| crystal | space group | system | method | remark | result | measured |
|---|---|---|---|---|---|---|
| GeBi2Se2Te2 | R3m | sheet, 1 layer | rev-vdW-DF2 | doubtful | E_vac − E_CBM 4.37 eV | - |
| half-Heusler ScNiSb | - | (1 1 0)-oriented surface, 8.5 Å film | r2SCAN | - | surface energy per unit area 1.51 J m-2 | - |
| NiSi | Pmmn | (110) surface, 11.0 Å film | LDA | - | work function Φ 4.89 eV | NiSi (Pnma): work function 4.84 eV (approximate value) |
| Cu8SbAs3 | Amm2 | phosphorus substitutional on arsenic (site 1 of 2), 1 in 6 | r2SCAN | - | DOS within ~0.4 eV of EF 0.307 states/eV per atom | - |
| Cs2LiGaF6 | P-3m1 | neutral native lithium interstitial, 30-atom cell, from the pure elements | PBEsol | - | formation energy E_f 1.17 eV | - |
| chalcopyrite CuGaSe2 | - | - | PBEsol | - | E_form -0.46 eV atom⁻¹ | formation enthalpy -316.6 kJ/mol |
| GeSb2Se4 | R3m | chlorine substitutional on selenium (next to 3 Sb), 1 in 16 | rev-vdW-DF2 | - | energy of substitution -0.09 eV | - |
| ZnMgSeTe | P3m1 | neutral Mg-on-Zn antisite, 36-atom cell, from the pure elements | SevenNet-l3i5 (machine-learned potential) | - | formation energy E_f -1.16 eV | - |
| LuYIr6B2C2 | P-6m2 | - | revPBE | - | DOS within ~0.4 eV of EF 0.377 states/eV per atom | - |
| Al3PAs2 | P3m1 | neutral Al vacancy (site 1 of 6), 36-atom cell | PBE | doubtful: the moment doesn't fit the electron count, so bands are partly filled on this k-mesh | total magnetic moment per cell 1.494 μB; highest spin moment of any atom 0.192 μB | - |
| ZrSi2-type HfGe2 | - | (0 0 1)-oriented surface, 5.6 Å film | MACE-MPA-0 (machine-learned potential) | - | surface energy per unit area 1.44 J m-2 | - |
| HfRe2 | P63/mmc | neutral Re vacancy (site 1 of 2), 36-atom cell, Re-rich | PET-OMat-S (machine-learned potential) | - | formation energy E_f 3.11 eV | - |